isolated Ni adatom on Mo(110) under 1.5% biaxial tensile strain; transition-state theory on RPBE with r2SCAN+rVV10's prefactor (remark: not checked against measurements); k_hop per path along the easiest direction (T = 25 °C): 540000 s⁻¹; k_hop per path along the easiest direction (T = 100 °C): 1e+07 s⁻¹; k_hop per path along the easiest direction (T = 250 °C): 3e+08 s⁻¹; k_hop per path along the easiest direction (T = 400 °C): 1.9e+09 s⁻¹
a single Bi adatom on bare TaC(100); transition-state theory on RPBE with r2SCAN+rVV10's prefactor (remark: the same calculation in r2SCAN+rVV10 missed its lab check on barriers); k_hop per path along the easiest direction (T = 25 °C): 0.30 s⁻¹; k_hop per path along the easiest direction (T = 100 °C): 99 s⁻¹; k_hop per path along the easiest direction (T = 250 °C): 74000 s⁻¹; k_hop per path along the easiest direction (T = 400 °C): 2.9e+06 s⁻¹
a single Ga adatom on bare GaAs(110); transition-state theory on HSE06//r2SCAN+rVV10 with r2SCAN+rVV10's prefactor (remark: the same calculation in r2SCAN+rVV10 missed its lab check on barriers); k_hop per path along the easiest direction (T = 25 °C): 5.6e+09 s⁻¹; k_hop per path along the easiest direction (T = 100 °C): 1.8e+10 s⁻¹; k_hop per path along the easiest direction (T = 250 °C): 6.5e+10 s⁻¹
a single Sn adatom on Ru(0001); transition-state theory on r2SCAN+rVV10 (remark: this method missed its lab check on barriers; the program warned about an electronic state; only a scale, as the barrier is under 3 kT); k_hop per path along the easiest direction (T = 250 °C): 1.2e+11 s⁻¹; k_hop per path along the easiest direction (T = 400 °C): 2.2e+11 s⁻¹
a single Co adatom on Al(111) under 3% of biaxial compression; transition-state theory on r2SCAN+rVV10 (remark: not checked against measurements; the adatom is metastable, as it's lower once it enters or rearranges the surface; functionals disagree on its spin; only a scale, as the barrier is under 3 kT); k_hop per path along the easiest direction (T = 250 °C): 2.5e+11 s⁻¹; k_hop per path along the easiest direction (T = 400 °C): 4.5e+11 s⁻¹
isolated Cu adatom on Ti(0001) under 3% biaxial compressive strain; transition-state theory on r2SCAN+rVV10 with PBEsol's prefactor (remark: not checked against measurements; the clean slab's structure differs between functionals; only a scale, as the barrier is under 3 kT); k_hop per path along the easiest direction (T = 25 °C): 1.6e+12 s⁻¹; k_hop per path along the easiest direction (T = 100 °C): 1.7e+12 s⁻¹; k_hop per path along the easiest direction (T = 250 °C): 1.7e+12 s⁻¹; k_hop per path along the easiest direction (T = 400 °C): 1.7e+12 s⁻¹
isolated Au adatom on Co(0001) under 1.5% biaxial tensile strain; transition-state theory on r2SCAN+rVV10 with RPBE's prefactor (remark: not checked against measurements; only a scale, as the barrier is under 3 kT); k_hop per path along the easiest direction (T = 250 °C): 9.7e+10 s⁻¹; k_hop per path along the easiest direction (T = 400 °C): 1.6e+11 s⁻¹
a single Y adatom on Pd(100); transition-state theory on r2SCAN+rVV10 with PBEsol's prefactor (remark: this method missed its lab check on barriers; the slab's magnetism may be an artefact); k_hop per path along the easiest direction (T = 25 °C): 3.5 s⁻¹; k_hop per path along the easiest direction (T = 100 °C): 820 s⁻¹; k_hop per path along the easiest direction (T = 250 °C): 410000 s⁻¹; k_hop per path along the easiest direction (T = 400 °C): 1.3e+07 s⁻¹